Calculated properties

Compound & Case & Functional & Remark & Result \\
\hline
substitutional N on the O site in amorphous In-Zn-O (In:Zn = 2:1) & site: O, original first shell: 3 In at 2.11/2.14/2.16 Å + 1 Zn at 2.39 Å & HSE06 & a learned potential made the glass; not checked against measurements, and a related check on crystals missed; a single hole may be bound too weakly; one site in one model & effective correlation energy U 0.32 eV \\
interstitial oxygen in amorphous indium gallium oxide (In:Ga = 2:1) & site that forms a peroxide in charge state 0, with O–In bond lengths of 2.12 and 2.19 Å for one O and 2.22, 2.25 and 2.35 Å for the other & HISS & a learned potential made the glass; not checked against measurements, and a related check on crystals missed; a single hole may be bound too weakly; one site in one model & effective correlation energy U -1.75 eV \\
interface-adjacent H interstitial in the Al$_2$O$_3$/GaN(0001) heterostructure & a-Al$_2$O$_3$ on Ga-face GaN(0001), interface 1, 3.7 Å into the a-Al$_2$O$_3$, 1 O neighbours for q = +1, 2 Al for q = -1 & HISS & one site in one model; its depth differs with its charge; the same calculation in HSE06 missed its lab check & defect effective U parameter centered on charge state 0 -3.90 eV \\
N_O in amorphous In-Ga-Zn-O (In:Ga:Zn = 4:1:1) & in place of an O atom that had three In nearest neighbors at 2.08, 2.12 and 2.13 Å & DD-PBE0 & a learned potential made the glass; not checked against measurements, and a related check on crystals missed; a single hole may be bound too weakly; one site in one model & effective correlation energy U 1.16 eV \\
interstitial oxygen in amorphous indium gallium oxide (In:Ga = 3:1) & at a site where it rests at charge 0 as a peroxide ion, with O bonded to In at 2.18 Å, In at 2.20 Å, In at 2.37 Å, and O bonded to Ga at 2.14 Å, In at 2.19 Å & DD-PBE0 & a learned potential made the glass; not checked against measurements, and a related check on crystals missed; a single hole may be bound too weakly; one site in one model & effective correlation energy U -1.58 eV \\
peroxide defect formed by hole self-trapping (charge state +2) in amorphous In-Ga-Zn-O (In:Ga:Zn = 1:4:1) & on atoms at most a few Å from an O site at the VB maximum, starting bond distances to Ga/Zn/Zn = 1.90/1.91/1.98 Å & HSE06 & a learned potential made the glass; not checked against measurements, and a related check on crystals missed; a single hole may be bound too weakly; one site in one model; includes a lasting rearrangement of the glass & effective correlation energy U -0.36 eV \\
interstitial O in a-InGaZnO$_4$ cooled at a rate of 3 K ps⁻¹ & at a site where it rests at charge 0 as a peroxide ion, with O bonded to Ga at 1.98 Å, In at 2.39 Å, In at 2.48 Å, and O bonded to Zn at 2.09 Å, Zn at 2.12 Å, Ga at 2.13 Å & HISS & a learned potential made the glass; not checked against measurements, and a related check on crystals missed; a single hole may be bound too weakly; one site in one model; includes a lasting rearrangement of the glass & effective correlation energy U -1.07 eV \\
an O vacancy near the interface of amorphous Al2O3 on amorphous InGaZn4O7 & 0.2 Å into the amorphous InGaZn4O7 from interface 2, at a site bonded to 1 Al + 1 In + 1 Zn & HSE06 & one site in one model; a lower structure may be missing; this method missed its lab check & defect effective U parameter centered on charge state +1 -0.62 eV \\
peroxide defect formed by hole self-trapping (charge state +2) in amorphous In-Ga-Zn-O (In:Ga:Zn = 2:1:1) & localized within a few Å of an O site at the valence band maximum, originally coordinated by Zn, Ga and In at 1.90, 1.97 and 2.05 Å, respectively & HSE06 (relaxed in HSE06) & a learned potential made the glass; not checked against measurements, and a related check on crystals missed; one site in one model & effective correlation energy U -0.51 eV \\
an O vacancy near the interface of amorphous Al2O3 on β-Ga2O3(-201) & 3.1 Å into the β-Ga2O3 from interface 2, at a site bonded to 3 Ga & r2SCAN & one site in one model; the same calculation in HSE06 missed its lab check & defect effective U parameter centered on charge state +1 -0.36 eV \\
N_O in amorphous In-Ga-Zn-O (In:Ga:Zn = 1:1:4) & O site, d(O–Zn) = 1.94, 1.99, 2.01, 2.02 Å in the pristine structure & DD-PBE0 & a learned potential made the glass; not checked against measurements, and a related check on crystals missed; a single hole may be bound too weakly; one site in one model; may include the glass's own relaxation; includes a lasting rearrangement of the glass & effective correlation energy U 0.00 eV \\
V_O defect in the interface region of a-ZrO$_2$ on a-Al$_2$O$_3$ & site with 1 Al and 2 Zr neighbors in amorphous Al$_2$O$_3$, 0.1 Å away from interface 1 & HSE06 & one site in one model; a nearby site is lower; a lower state of another sort isn't counted; this method missed its lab check & defect effective U parameter centered on charge state -1 0.70 eV \\
substitutional N on the O site in amorphous In-Zn-O (In:Zn = 1:5) & oxygen position formerly bound to one zinc (1.94 Å) and two indium atoms (2.09, 2.25 Å) & HSE06 & a learned potential made the glass; not checked against measurements, and a related check on crystals missed; a single hole may be bound too weakly; one site in one model; may include the glass's own relaxation & effective correlation energy U -0.86 eV \\
interstitial H near the interface of amorphous SiO2 on amorphous InGaZnO4 & 6.0 Å into the amorphous SiO2 from interface 2, bonded to 1 O at charge +1, bonded to 1 Si at charge -1 & HSE06 & one site in one model; its depth differs with its charge; this method missed its lab check & defect effective U parameter centered on charge state 0 -3.11 eV \\
N dangling bond (backed by two Si and one Ga) near the interface of Si$_3$N$_4$ on the polar faces of GaN & Si$_3$N$_4$/GaN interface #1 (Ga-polar, (0001)), 1.1 Å on the amorphous Si$_3$N$_4$ side & r2SCAN & one site in one model; the same calculation in HSE06 missed its lab check & defect effective U parameter centered on charge state 0 0.64 eV \\
V_O defect in the interface region of a-HfO$_2$ on a-InGaZn$_4$O$_7$ & site with 3 Hf and 1 Zn neighbors in amorphous HfO$_2$, 3.1 Å away from interface 2 & HISS & one site in one model; a nearby site is lower; a lower state of another sort isn't counted; not converged with the cell's size; a lower structure may be missing; the same calculation in HSE06 missed its lab check & defect effective U parameter centered on charge state +1 -0.30 eV \\
peroxide defect formed by hole self-trapping (charge state +2) in amorphous In-Ga-Zn-O (In:Ga:Zn = 3:2:1) & on atoms at most a few Å from an O site at the VB maximum, starting In–O bond distances 2.01/2.04/2.11 Å & HSE06 (relaxed in HSE06) & a learned potential made the glass; not checked against measurements, and a related check on crystals missed; one site in one model & effective correlation energy U -0.51 eV \\
interstitial O in amorphous In-Ga-Zn oxide (In:Ga:Zn = 5:1:6) & at a site where it rests at charge 0 as a peroxide ion, with O bonded to Zn at 1.97 Å, Zn at 1.99 Å, and O bonded to In at 2.15 Å, In at 2.24 Å & DD-PBE0 & a learned potential made the glass; not checked against measurements, and a related check on crystals missed; a single hole may be bound too weakly; one site in one model & effective correlation energy U -0.93 eV \\
interstitial H near the interface of Si3N4 on the polar faces of Al0.25Ga0.75N & 1.2 Å into the Al0.25Ga0.75N from interface 1, the metal face, (0001), of Al0.25Ga0.75N against Si3N4, bonded to 1 N at charge +1, bonded to 2 Al + 1 Ga at charge -1 & r2SCAN & one site in one model; the H stays a proton, with its electrons on the stack's own atoms; its depth differs with its charge; the same calculation in HSE06 missed its lab check & defect effective U parameter centered on charge state 0 -1.24 eV \\
interstitial oxygen in amorphous indium gallium oxide (In:Ga = 1:5) & site relaxing to a peroxide at q = 0, d(O–Ga) = 1.89 Å and d(O–In) = 2.19 Å on the first O, d(O–Ga) = 1.92, 1.99 Å on the second & r2SCAN & a learned potential made the glass; not checked against measurements, and a related check on crystals missed; a single hole may be bound too weakly; one site in one model; a lower form of another sort isn't counted & effective correlation energy U -0.57 eV \\
interstitial H near the interface of amorphous HfO2 on monolayer MoS2 & 4.3 Å into the amorphous HfO2 from interface 1, bonded to 1 Hf + 1 O at charge +1, bonded to 2 Hf at charge -1 & r²SCAN+rVV10 & one site in one model; its depth differs with its charge; the same calculation in HSE06 missed its lab check & defect effective U parameter centered on charge state 0 -3.59 eV \\
molecule of O$_2$ occupying an interstice in an amorphous oxide of In and Ga in the atomic ratio 1:1 & at a void-edge site hosting molecular O$_2$ (S = 1) at q = 0, neither O coordinated to a metal & r2SCAN & a learned potential made the glass; not checked against measurements, and a related check on crystals missed; one site in one model & effective correlation energy U 0.46 eV \\
oxygen interstitial defect in amorphous In-Ga-Zn oxide of metal composition In:Ga:Zn = 3:1:2 & at a site where it rests at charge 0 as a peroxide ion, with O bonded to Ga at 1.95 Å, Zn at 2.38 Å, and O bonded to Zn at 1.98 Å, In at 2.40 Å, In at 2.50 Å & HSE06 (relaxed in HSE06) & a learned potential made the glass; not checked against measurements, and a related check on crystals missed; one site in one model; includes a lasting rearrangement of the glass & effective correlation energy U -0.84 eV \\
a Si vacancy near the interface of SiO2 on Si(001) under 1.5% biaxial compression & 7.7 Å into the Si from interface 1, at a site bonded to 4 Si & HSE06 & one site in one model; this method missed its lab check & defect effective U parameter centered on charge state +1 0.27 eV; defect effective U parameter centered on charge state 0 0.62 eV; defect effective U parameter centered on charge state -1 0.24 eV \\
interstitial H near the interface of pseudomorphic Al0.25Ga0.75N on GaN(0001) & 2.7 Å into the GaN from interface 1, the Ga face, (0001), of GaN against Al0.25Ga0.75N, bonded to 1 N at charge +1, bonded to 3 Ga at charge -1 & HSE06 & one site in one model; its depth differs with its charge; this method missed its lab check & defect effective U parameter centered on charge state 0 -1.72 eV \\
N_O in amorphous In-Ga-Zn-O (In:Ga:Zn = 1:1:2) & O site, original bond lengths 1.88 Å (Ga) and 2.02, 2.07, 2.08 Å (Zn) & DD-PBE0 & a learned potential made the glass; not checked against measurements, and a related check on crystals missed; a single hole may be bound too weakly; one site in one model; may include the glass's own relaxation; includes a lasting rearrangement of the glass & effective correlation energy U -0.02 eV \\
interstitial H near the interface of nitrided SiO2 on the polar faces of 4H-SiC & 1.9 Å into the amorphous SiO2 from interface 1, the Si face, (0001), of 4H-SiC against nitrided SiO2, bonded to 1 N at charge +1, bonded to 1 Si at charge -1 & HISS & one site in one model; the same calculation in HSE06 missed its lab check & defect effective U parameter centered on charge state 0 -3.25 eV \\
an O vacancy near the interface of SiO2 on the polar faces of GaN & 2.7 Å into the amorphous SiO2 from interface 2, the N face, (000-1), of GaN against SiO2, at a site bonded to 2 Si & TASK & one site in one model; not converged with the cell's size; the same calculation in HSE06 missed its lab check & defect effective U parameter centered on charge state +1 -1.41 eV \\
V_O defect in the interface region of a-HfO$_2$ on a-Al$_2$O$_3$ & site with 1 Al and 3 Hf neighbors in amorphous HfO$_2$, 0.5 Å away from interface 2 & HISS & one site in one model; not converged with the cell's size; a lower structure may be missing; the same calculation in HSE06 missed its lab check & defect effective U parameter centered on charge state +1 -0.93 eV \\
peroxide defect formed by hole self-trapping (charge state +2) in amorphous In-Ga-Zn-O (In:Ga:Zn = 4:2:3) & on atoms at most a few Å from an O site at the VB maximum, starting bond distances to Zn/In/In = 1.91/2.11/2.12 Å & HISS & a learned potential made the glass; not checked against measurements, and a related check on crystals missed; a single hole may be bound too weakly; one site in one model & effective correlation energy U 0.04 eV \\
molecule of O$_2$ occupying an interstice in an amorphous oxide of In and Zn in the atomic ratio 5:1 & at a void-edge site hosting molecular O$_2$ (S = 1) at q = 0, neither O coordinated to a metal & HISS & a learned potential made the glass; not checked against measurements, and a related check on crystals missed; one site in one model & effective correlation energy U 0.22 eV \\
interstitial O in amorphous Ga-Zn oxide (Ga:Zn = 2:1) & at a site where it rests at charge 0 as a peroxide ion, with O bonded to Ga at 2.04 Å, Ga at 2.21 Å, and O bonded to Zn at 1.94 Å, Ga at 2.03 Å & r2SCAN & a learned potential made the glass; not checked against measurements, and a related check on crystals missed; a single hole may be bound too weakly; one site in one model & effective correlation energy U -0.17 eV \\